Calculated properties

Q: What does PBEsol give for SrMnSiTe$_{4}$ [No. 82]?
A: The density is 5.09 g/cm³.